| Crystal | Space group | Case | Functional | Remark | Result | measured |
|---|---|---|---|---|---|---|
| monoclinic BiS₂ | C2/m, No. 12 | under uniaxial strain of +1.6% in the [100] direction, other dimensions fixed | SCAN | - | calculated E_g (direct) 1.431 eV | - |
| monoclinic NaBO₂ | P2₁/c, No. 14 | - | HSE | - | calculated E_g (direct) 6.107 eV | - |
| alpha-quartz-type AlPO₄ | - | -2.4% biaxial (112̄0) strain at constant perpendicular cell length | PBE0@PBE | - | calculated VBM–CBM gap 8.66 eV | unstrained AlPO4 (phase not stated): optical gap 8.1 eV |
| cubic ZrNiF₆ | Fm3̄m, No. 225 | - | PET-OMat-S (machine-learned potential) | - | volume 16.5 Å³ per atom | - |
| monoclinic AlInSc₄N₆ | C2/m, No. 12 | - | PBE0 | - | calculated E_g (direct) 2.840 eV | - |
| cubic ZnMg₃O₄ | Pm3̄m, No. 221 | under biaxial strain of +0.8% in the (001) plane | LDA | - | E_strain 1.201 meV atom⁻¹; average in-plane stress (σ_xx + σ_yy)/2 (tensile > 0) 2.515 GPa | - |
| Sc2GaN3 | Immm | +1.2% uniaxial strain along [100] | GGA-PBEsol | - | d_max from Ga to its first coordination shell 2.224 Å; average lateral strain -0.256 % | - |
| Cr2WHfN4 | P3m1 | -1% biaxial strain in the (0001) plane | SevenNet-l3i5 (machine-learned potential) | - | volume 9.7 Å³ per atom | - |
| rhombohedral TiSc₂SrO₆ | R32, No. 155 | - | GGA-PBE | - | conduction-band effective mass 1.12 m0 | - |
| LaF3 | Pnma | - | GGA-PBE | - | calculated VBM–CBM gap 6.23 eV | LaF3 (P-3c1): band gap 9.7 eV |
| cubic ZrPbO₃ | - | pressure: 8 GPa | GGA-PBE | - | calculated E_g (direct) 2.459 eV | - |
| shandite-type Pb₂Pd₃S₂ | - | - | SCAN | doubtful: it includes the strain energy of another functional's geometry | formation enthalpy -0.49 eV atom⁻¹ | - |